Formula  System  Method  Remark  Frozen-atom removal energy (to take neutral HfF4 far away with every atom frozen) [eV]
rearranged form of amorphous HfO2 with F, then modified (O replaced by 2 F: 2.5 per nm²)  recoil ejection of HfF4 from the surface, kick along the outward normal to the group HfF4 as a whole with ligands that it shared with its neighbours, which has 1 Hf-F, 1 Hf-O and 3 F-Hf bonds to the surface and whose Hf lies 1.86 Å below the highest atom, 1.19 nm² cell at 0 K  PBEsol on r²SCAN geometries  not checked against measurements; a learned potential made the glass  10.79